Calculated properties

## Sc2RuSi2 (C2/m)
DFT-r2SCAN results
V/N: 17.1 Å^3/atom

## Ag2SiSeS2 (Imm2), neutral Ag vacancy
r2SCAN+rVV10 with the RPA's correction results
V_Ag formation energy (RPA-corrected): 0.68 eV

## TaAl2 (Pnma), (013) surface
DFT-r2SCAN results
workfunction: 4.55 eV

## Ga8As7N (F-43m)
DFT-HSE06 results
V/N: 21.2 Å^3/atom

## Ba2Pd3In5 (Ibam), interstitial Zn atom
DFT-r2SCAN results
remark: with the framework broken
Zn–host binding energy for a single guest atom: -0.55 eV

## Sc5HfN4 (C2/m)
r2SCAN+rVV10 results
compression modulus: 155 GPa

## Ga24Si5CO48 (P2/m), (10-1) facet
DFT-r2SCAN results
γ_surf: 1.12 J m⁻²

## InAlSb2 (P-4m2)
the study of doping limits (r2SCAN, against HSE06's band edges) results
n-type doping limit below the conduction band minimum: -0.22 eV
VBM-referenced Fermi energy at the hole-doping limit: -0.52 eV

## AgSi23O48 (P1)
DFT-r2SCAN results
theoretical density: 2.74 g/cm^3
energy above the lowest-energy combination of other phases: 64 meV atom⁻¹
E_coh per atom: 6.26 eV per atom

## Sr16YCo7Nb8O48 (Fm-3m)
r2SCAN+U results
theoretical density: 5.87 g/cm^3

## CaLaMgSbO6 (Pc)
DFT-HSE06 results
net spin moment: 0.00 μB per atom

## Ag18NiN6Se5O18 (P3), (10-14) facet, no spin
DFT-r2SCAN results
remark: may be polar
γ_surf: 0.62 J m⁻²